Crystal; Space group; Case; Theory; Remark; Result
HgSbAs; R3m; -; DFT (PBEsol); -; mean atomic volume 25.8 Å³ per atom
LuLaS2; R-3m; -; r2SCAN+rVV10; -; "N(E) within ~0.2 eV of EF 0.419 states/eV per atom; average Fermi velocity 6.390 10⁵ m/s; Drude plasma energy ħω_p averaged over directions 5.135 eV; ab-plane unscreened plasma frequency 5.255 eV; intraband plasma frequency ωp (E ∥ c) 4.887 eV; product of resistivity and electron mean free path, averaged over directions 14.91 10⁻¹⁶ Ω m²"
Sb2SO6; C2/c; -1.5% isotropic strain within the (010) plane; hybrid DFT (HSE06); -; theoretical electronic band gap 4.32 eV
Ga3Pd2Sc3Si; P-62m; same cell size and shape as Sc3Pd2Al3Si; DFT (PBEsol); doubtful; N(E) within ~0.2 eV of EF 0.377 states/eV per atom